{"formula": "La2YLuO6", "sg": "R3, no. 146", "xc": "WC", "remark": "doubtful: it includes the strain energy of another functional's geometry", "excess enthalpy over a mechanical mixture of R-3 LaLuO3 and R-3 LaYO3 [meV per atom]": 0.277}